Calculated properties

With DFT-r2SCAN, we obtain for HfVAl₂ in P4/mmm, tetragonal a permittivity at 633 nm (ε1) of 0.48 and a permittivity at 633 nm (ε2) of 22.

With DFT-r2SCAN, we obtain for TiIr₄Al₃ in I4/mmm, tetragonal a permittivity at 633 nm (ε1) of 11 and a permittivity at 633 nm (ε2) of 15.

With DFT-r2SCAN, we obtain for HfNb2C3 in P-3m1 a permittivity at 633 nm (ε1) of -0.58 and a permittivity at 633 nm (ε2) of 8.6.

Calculations on Hf₅PdSn₃ in P6₃/mcm, hexagonal with DFT-r2SCAN yield a permittivity at 633 nm (ε1) of 3.4 and a permittivity at 633 nm (ε2) of 19.

Calculations on Sc₂Pd₂Bi in P4/mbm, tetragonal with DFT-r2SCAN yield a permittivity at 633 nm (ε1) of -0.89 and a permittivity at 633 nm (ε2) of 23.

Calculations on Cu₃TiTe₃Se in R3m, rhombohedral with r2SCAN+rVV10 yield a permittivity at 633 nm (ε1) of 14 and a permittivity at 633 nm (ε2) of 4.8.

Calculations on AuNb₂Se₆ in C2/m, monoclinic with r2SCAN+rVV10 yield a permittivity at 633 nm (ε1) of 12 and a permittivity at 633 nm (ε2) of 9.0.

With DFT-r2SCAN, we obtain for TiVAl₂ in P4/mmm, tetragonal a permittivity at 633 nm (ε1) of 2.4 and a permittivity at 633 nm (ε2) of 22.

Calculations on NiIr₅Zn₆ in Cmmm, orthorhombic with DFT-r2SCAN yield a permittivity at 633 nm (ε1) of -3.3 and a permittivity at 633 nm (ε2) of 12.

With DFT-r2SCAN, we obtain for La₃Rh₂Cu₂Si₄ in Immm, orthorhombic a permittivity at 633 nm (ε1) of -2.4 and a permittivity at 633 nm (ε2) of 14.

With DFT-r2SCAN, we obtain for YScGe in P-62m, hexagonal a permittivity at 633 nm (ε1) of 8.6 and a permittivity at 633 nm (ε2) of 15.

With DFT-r2SCAN, we obtain for YZnSi in P6₃/mmc, hexagonal a permittivity at 633 nm (ε1) of 7.3 and a permittivity at 633 nm (ε2) of 17.

Calculations on LaNi₃PdGa in P2/m, monoclinic with DFT-r2SCAN yield a permittivity at 633 nm (ε1) of -7.7 and a permittivity at 633 nm (ε2) of 22.

With DFT-r2SCAN, we obtain for PdIn₆Ge₂ in P-62m, hexagonal a permittivity at 633 nm (ε1) of -27 and a permittivity at 633 nm (ε2) of 30.

Calculations on ScMo in Imma, orthorhombic with DFT-r2SCAN yield a permittivity at 633 nm (ε1) of 8.2 and a permittivity at 633 nm (ε2) of 24.

With DFT-r2SCAN, we obtain for YV₂Ir₂ in I4/mmm, tetragonal a permittivity at 633 nm (ε1) of 3.5 and a permittivity at 633 nm (ε2) of 22.